First-principles data

compound & space group & theory & ΔEf [eV atom⁻¹] & observed \\
\hline
Te2Se & R3m, no. 160 & HSE06+D3 & 0.08 & - \\
PdTl2I4 & P4/mmm, no. 123 & r2SCAN+rVV10 & -0.50 & - \\
VP4 & C2/c, no. 15 & DFT (r2SCAN) & -0.45 & - \\
MoONCl & P21/m & r2SCAN+D4 & -1.06 & - \\
KSeCN & P2_1/c, no. 14 & r2SCAN+rVV10 & -0.41 & - \\
TiP & Fm-3m, no. 225 & DFT (PBEsol) & -1.18 & TiP (hexagonal, P63/mmc): formation enthalpy = -283 kJ/mol (298 K) \\
chalcopyrite CdSiP2 & - & hybrid DFT (HSE06) & -0.27 & formation enthalpy = -108.8 kJ/mol \\
HgZn4Te5 & Imm2 & r2SCAN+rVV10 & -0.45 & - \\
In2TeSe2 & Cm, no. 8 & r2SCAN+rVV10 & -0.58 & - \\
Cu3Li3N2 & R32, no. 155 & DFT (r2SCAN) & -0.26 & - \\
CuPt-ordered GaInP2 & R3m, no. 160 & r2SCAN+rVV10 & -0.39 & - \\
Be7PtIr4 & P4/mmm, no. 123 & r2SCAN+rVV10 & -0.62 & - \\
Ga2HgSe2 & P-6m2, no. 187 & r2SCAN+rVV10 & -0.50 & - \\
LaPtSb & P63mc & DFT (r2SCAN) & -1.34 & - \\
Rb2NaYI6 & Fm-3m & r2SCAN+rVV10 & -1.60 & - \\
BiTlO2 & C2/c, no. 15 & DFT (r2SCAN) & -1.05 & - \\